When the band of the bend of OH bonded to Hf and Ta (mixed with the Hf-O stretch of O bonded to Hf and Ta; the lower in wavenumber of 2 such; one mode per cell) at the reacting site after the step Ta-O-H* + HfCl4 → Ta-O-HfCl3* + HCl (earlier: TaCl5 binds at O-H and loses Cl as HCl, then H2O replaces the grafted group's Cl with OH, releasing HCl (four times)) on α-cristobalite SiO2(101) surface with 4.9 single silanol groups per nm² (1.6 nm² surface cell) is calculated with r2SCAN+rVV10 (remark: the product may have lower forms), the portion of the band attributable to the stated motion is 51 %.